Computed values

[B3LYP-D4/C-PCM] the sixth transition state in the aqueous oxidation of the Si-Sn bond of SiF3-SnH3 (a cluster model of SiGeSn) by HO2⁻, 3 further explicit waters, etchant at 1 mol/L, multistep oxidation; at this point: Si-Sn forms: Si-Sn bond distance (bond to the leaving group) = 3.108 Å, magnitude of the unstable-mode frequency = 71 cm^-1